DFT results

Task: estimate the HSE06 on r2SCAN geometries result for an O atom (neighbours Ga at 1.80 Å (which has 4 O), Zn at 1.93 Å (4 O), In at 2.15 Å (4 O); 3.04 Å from the defect) at an O vacancy (charge +1; the missing O was bonded to 2 In, 1 Ga and 1 Zn; nearest metals In at 2.0 Å, Zn at 2.2 Å, Ga at 2.3 Å, In at 2.8 Å and Zn at 3.2 Å) in amorphous InGaZnO4 (remark: not checked against measurements; a learned potential made the glass; it may ionize in a larger cell; this form is never the stable one in HSE06).
Answer: isotropic ¹⁷O hyperfine constant a_iso -77.9 MHz, principal ¹⁷O HFCC (smallest in magnitude) -67.5 MHz, ¹⁷O HFC tensor principal value of intermediate magnitude -67.6 MHz and ¹⁷O hyperfine tensor eigenvalue of greatest magnitude -98.5 MHz